[r2SCAN] CoCu in No. 65: density of states within about 0.2 eV of the Fermi level = 0.638 states/eV per atom, mean Fermi velocity = 4.523 10⁵ m/s, spin polarisation near the Fermi level = -57.40 %, largest spin moment on one atom = 1.875 μB
[r2SCAN] ZrMo3C2N2 in No. 164: density of states within about 0.2 eV of the Fermi level = 0.397 states/eV per atom
[revTPSS] 211 MAX phase vanadium aluminum carbide, uniaxial strain ∥ [0001]: +3%, transverse dimensions constant: density of states within about 0.2 eV of the Fermi level = 0.577 states/eV per atom
[PBEsol] TaSi2C3 in No. 156, [0001] axis strained uniaxially by +1.5%: density of states within about 0.2 eV of the Fermi level = 0.418 states/eV per atom, energy relative to the unstrained cell = 3.241 meV/atom, uniaxial stress, positive in tension = 5.877 GPa
[LDA] La3Sc in No. 44, uniaxial strain ∥ [010]: +2.4%, transverse dimensions constant (remark: doubtful: the average over energy may be far from the value at the Fermi level itself, and can even change the other way): density of states within about 0.2 eV of the Fermi level = 1.859 states/eV per atom
[PBEsol] nickel germanide (NiGe) in No. 59: density of states within about 0.2 eV of the Fermi level = 0.335 states/eV per atom, mean Fermi velocity = 5.590 10⁵ m/s
[r2SCAN] Cu2In5 in No. 139: density of states within about 0.2 eV of the Fermi level = 0.422 states/eV per atom
[revPBE] SnGe3 in R3m: density of states within about 0.2 eV of the Fermi level = 0.056 states/eV per atom
[PBE+SOC] 4H-copper in No. 194: density of states within about 0.2 eV of the Fermi level = 0.317 states/eV per atom, mean Fermi velocity = 10.22 10⁵ m/s
[PBE] MgSnN2 in R-3m: density of states within about 0.2 eV of the Fermi level = 0.217 states/eV per atom, mean Fermi velocity = 2.485 10⁵ m/s
[optB86b-vdW] ordered Zr0.5Hf0.5C in No. 166: density of states within about 0.2 eV of the Fermi level = 0.147 states/eV per atom
[PBEsol] HfTi2Si2 in No. 139, (110)-plane biaxial strain: +1.2%: density of states within about 0.2 eV of the Fermi level = 0.691 states/eV per atom
[PBEsol] Pt2Ni2SiGe3 in No. 6, biaxially strained by +3% in the (010) plane, cell otherwise fixed: density of states within about 0.2 eV of the Fermi level = 0.335 states/eV per atom, energy relative to the unstrained cell = 26.10 meV/atom, mean in-plane stress, positive in tension = 8.999 GPa
[PBE] PbSiBi2 in No. 160: density of states within about 0.2 eV of the Fermi level = 0.413 states/eV per atom, mean Fermi velocity = 5.882 10⁵ m/s
[PBE] ZrTaC2 in P4/mmm, +2.25% shear strain between [001] and [110]: density of states within about 0.2 eV of the Fermi level = 0.286 states/eV per atom, mean Fermi velocity = 7.402 10⁵ m/s, energy relative to the unstrained cell = 3.287 meV/atom, shear stress = 3.889 GPa
[LDA] rock-salt HfC in Fm-3m, +3.38% shear strain between [001] and [110]: density of states within about 0.2 eV of the Fermi level = 0.144 states/eV per atom, energy relative to the unstrained cell = 7.582 meV/atom, shear stress = 6.081 GPa